Computed values

a learned potential run on glassy GeTeSe (atomic ratio Ge:Te:Se = 18:36.1:45.9) finished: volumetric mass density = 4.660 g cm⁻³, total atomic number density = 29.424 atoms/nm³, average coordination number Z = 2.406